## AuSTeY in R-3m, #166
DFT (PBEsol) results
Debye temperature from elastic wave velocities: 155.3 K

## Nb5Ga in P2/m
DFT (PBEsol) results
remark: doubtful: it relaxed to a cell whose proportions differ from the given one's by over 8%
Debye temperature from elastic wave velocities: 331.3 K

## AgLaMgPd in R3m, #160
DFT (PBEsol) results
Debye temperature from elastic wave velocities: 231.9 K

## BiF6K2Rb in R3, #146
vdW-DF-cx results
Debye temperature from elastic wave velocities: 196.4 K

## NiPRh in F-43m, #216
DFT (PBEsol) results
Debye temperature from elastic wave velocities: 407.5 K

## Li2NaP2Y in P-3m1, #164
DFT (PBEsol) results
Debye temperature from elastic wave velocities: 498.7 K

## GeMnRb2S4 in I-42m, #121
SevenNet-l3i5 (machine-learned potential) results
Debye temperature from elastic wave velocities: 183.9 K

## Li3TaS3Te in R3m
DFT-LDA results
Debye temperature from elastic wave velocities: 135.3 K

## TiSi3C4 in Amm2
DFT (PBEsol) results
Debye temperature from elastic wave velocities: 859.5 K

## BaCu4O6Sr in C2/m, #12
HSE06 hybrid DFT results
Debye temperature from elastic wave velocities: 392.8 K

## MgScTiCSn in Pmmm
DFT (PBEsol) results
Debye temperature from elastic wave velocities: 528.4 K

## AlNaSe2 in P-3m1, #164
BEEF-vdW results
Debye temperature from elastic wave velocities: 324.1 K

## Ca2Zn2Al in Immm
HSE06 hybrid DFT results
Debye temperature from elastic wave velocities: 359.9 K

## BeCdGe2P4 in I-4, #82
r2SCAN meta-GGA results
Debye temperature from elastic wave velocities: 433.4 K

## Se4Te3Y4 in C2/m, #12
MACE-MPA-0 (machine-learned potential) results
Debye temperature from elastic wave velocities: 208.2 K

## CaZn2AlSi in Imm2
HSEsol results
Debye temperature from elastic wave velocities: 459.2 K

## NbPt2Rh2TiZn2 in C222, #21
DFT (PBEsol) results
Debye temperature from elastic wave velocities: 354.9 K

## AlGa3PSb3 in Amm2, #38
PET-OMat-S (machine-learned potential) results
Debye temperature from elastic wave velocities: 272.6 K

## Al5InN6 in P31m, #157
DFT (PBEsol) results
Debye temperature from elastic wave velocities: 751.5 K

## Ge4Se7Te in P3m1, #156
MACE-MPA-0 (machine-learned potential) results
Debye temperature from elastic wave velocities: 143.3 K

## AgCl4Cs5 in I4/mmm, #139
DFT (PBEsol) results
Debye temperature from elastic wave velocities: 120.7 K

## B4Mo3Ti in Pmm2, #25
DFT (PBEsol) results
Debye temperature from elastic wave velocities: 800.6 K

## B4MoTa2 in Immm, #71
DFT (PBEsol) results
Debye temperature from elastic wave velocities: 641.7 K

## Ag2BiBr2I4Tl in P1, #1
DFT (PBEsol) results
Debye temperature from elastic wave velocities: 84.86 K

## ScAgGa in P-6m2
DFT (PBEsol) results
Debye temperature from elastic wave velocities: 345.6 K

## MoSbZn in I4mm, #107
DFT (PBEsol) results
Debye temperature from elastic wave velocities: 392.5 K

## GaIrV in I4mm, #107
DFT (PBEsol) results
Debye temperature from elastic wave velocities: 384.4 K

## N4O2Ti3Zr in Cm, #8
MACE-MPA-0 (machine-learned potential) results
Debye temperature from elastic wave velocities: 604.3 K

## AgMnInS3 in P1
PET-OMat-S (machine-learned potential) results
Debye temperature from elastic wave velocities: 212.1 K

## B27-titanium monoboride
r2SCAN meta-GGA results
Debye temperature from elastic wave velocities: 985.6 K
measured: Debye temperature 662 K (calorimetric, traces of TiB2, low-temperature specific heat)

## CaAgZn2 in R-3m
DFT (PBEsol) results
Debye temperature from elastic wave velocities: 234.2 K

## CdCu3Rh2 in Cmmm, #65
DFT (PBEsol) results
Debye temperature from elastic wave velocities: 339.9 K